At the r2SCAN level, tetragonal Al2GaSb3 (space group I-4m2) (external pressure of 1 GPa) shows a volume of 28.8 Å³/atom.